compound & case & functional & largest Cl-Sb-N angle [degrees] \\
\hline
gaseous SbCl3(NHMe2)⁻ & doublet, anion of: trichloro(dimethylamine)antimony & ωB97X-D3(BJ) & 172 \\